DFT results

compound & symmetry & case & functional & remark & result \\
\hline
ordered Mg$_{0.5}$Hg$_{0.5}$SnP$_{2}$ & I$\bar{4}$ & uniaxial [001] strain of +1.6% & DFT (PBEsol) & without LO-TO splitting & top zone-centre optical mode 361 cm-1 \\
Hf3CuAl3Si2 & P-62m & - & DFT (PBEsol) & - & formation energy -0.58 eV/atom \\
KNaMgSiS$_{4}$ & I222 & - & DFT (PBEsol) & - & direction-averaged hole mass m$_{h}$ (harmonic mean) 1.165 m_0; maximum zone-centre phonon frequency ω$_{max}$ of the modelled cell 507.3 cm-1 \\
MnSb$_{2}$ & Pnnm & - & DFT (PBEsol) & - & compression modulus 104 GPa \\